First-principles data

We ran RPBE on diffusion of the Si self-interstitial along the (112)[1-10] symmetric tilt grain boundary in C11b MoSi2 (remark: not checked against measurements) and found that its segregation energy from the same defect in bulk MoSi2 (negative if bound) is -3.77 eV.